AlCo3Ti2 (space group R-3m, rhombohedral)
functional: r²SCAN
elastic tensor component C33: 343.5 GPa
elastic tensor component C44: 84.04 GPa
Hill-averaged Poisson ratio: 0.275
polycrystalline longitudinal sound velocity: 7.200 km/s
S-wave velocity of the polycrystalline material: 4.014 km/s
θ_D^el: 571.4 K

In2Ag2MgSr (space group P-3m1, trigonal)
functional: r²SCAN
V/N: 24.9 Å^3/atom